Computed values

According to LDA on r2SCAN+rVV10 geometries, the 6-cation-layer α-Ga2O3(0001) slab (corundum, R-3c) in vacuum (hkl in the 5.0 × 5.0 × 13.4 Å cell setting, 2 H2O/22 Å² adsorbed on each face) (remark: not checked against measurements; some molecules are loosely bound and turn easily; sensitive to the arrangement of H) has a magnitude of the vacuum-level step across the film of 0.00 eV.
At the r2SCAN+rVV10 level, a freestanding ZrO2 membrane with (001) faces and 6 cation layers, derived from the tetragonal P42/nmc polymorph (hkl in the 3.6 × 3.6 × 5.2 Å cell setting, 1 HCl/26 Å² adsorbed on each face) (remark: not checked against measurements; the film left that phase as it relaxed, and what it became depends on the search; sensitive to the arrangement of H) shows a magnitude of the vacuum-level step across the film of 0.00 eV.
According to r2SCAN+rVV10, the 8-cation-layer α-Al2O3(01-12) slab (corundum, R-3c) in vacuum (hkl in the 4.8 × 4.8 × 13.0 Å cell setting, 1 HCl/24 Å² adsorbed on each face) (remark: not checked against measurements; sensitive to the arrangement of H) has a magnitude of the vacuum-level step across the film of 0.00 eV and a change in ionization potential relative to the bare film (from the bulk VBM, averaged over both surfaces) of 1.82 eV.
At the LDA on r2SCAN+rVV10 geometries level, a free-standing (111) slab of monoclinic (P21/c) Hf0.5Zr0.5O2 with 5 cation layers (Hf/Zr in alternate layers, double-sided adsorption, 5 H2O per side, cell area 49 Å²) (remark: not checked against measurements; some molecules are loosely bound and turn easily; sensitive to the arrangement of H) shows a magnitude of the vacuum-level step across the film of 0.09 eV.
According to PBEsol on r2SCAN+rVV10 geometries, a freestanding HfO2 membrane with (101) faces and 5 cation layers, derived from the tetragonal P42/nmc polymorph (hkl in the 3.6 × 3.6 × 5.2 Å cell setting, 1 H2O/45 Å² adsorbed on each face) (remark: not checked against measurements; sensitive to the arrangement of H) has a magnitude of the vacuum-level step across the film of 0.02 eV.
At the PBEsol on r2SCAN+rVV10 geometries level, a free-standing (110) film of 4 cation layers cut from rutile (P42/mnm) TiO2 (2×1 cell, with 4 H2O taken up on each face per 38 Å² cell) (remark: not checked against measurements; some molecules are loosely bound and turn easily; sensitive to the arrangement of H) shows a magnitude of the vacuum-level step across the film of 0.01 eV.
At the PBEsol on r2SCAN+rVV10 geometries level, a free-standing (0001) film of 4 cation layers cut from hexagonal (P-3m1) La2O3 (indexing cell 3.9 × 3.9 × 6.1 Å, surface cell 2×2, H2O coverage per face: 7 per 53 Å²) (remark: not checked against measurements; the film left that phase as it relaxed, and what it became depends on the search; the phase may yet survive in DFT; some molecules are loosely bound and turn easily; sensitive to the arrangement of H) shows a magnitude of the vacuum-level step across the film of 0.00 eV.
According to r2SCAN+rVV10, a free-standing fluorite (Fm-3m) CeO2(110) slab with 8 cation layers (2 O replaced by NH on each surface per 42 Å² cell) (remark: not checked against measurements; sensitive to the arrangement of H) has a magnitude of the vacuum-level step across the film of 0.00 eV and a change in ionization potential relative to the bare film (from the bulk VBM, averaged over both surfaces) of 0.00 eV.